Simulation summary

YCo3B2 (No. 191)
functional: BEEF-vdW
formation energy: -0.45 eV/atom

NbAu2 (No. 191)
functional: optB86b-vdW
formation energy: -0.17 eV/atom

dilithium tetraborate (No. 110)
functional: r²SCAN+D4
formation energy: -2.61 eV/atom
lab value: formation enthalpy -804 kcal/mol (298 K)

eulytite (bismuth orthosilicate)
functional: vdW-DF2
formation energy: -2.19 eV/atom